DFT results

Formula; Space group; Theory; Electron effective mass m_n* (density of states) [m_0]; Effective density of states for electrons at T = 300 K [cm^-3]; Energy separation between the two lowest conduction bands [eV]; Effective mass of a hole (m*_h) [m_0]; Hole DOS effective mass [m_0]; Valence band effective density of states N_v at 300 K [cm^-3]
BaSr₂Si₃O₉; P1̄; DFT (r2SCAN); 0.45; 7.6e+18; 1.04; 3.4; 7.6; 5.2e+20
ScIn3F6; I4/m; DFT (r2SCAN); 0.76; 1.7e+19; 1.21; 2.5; 2.7; 1.1e+20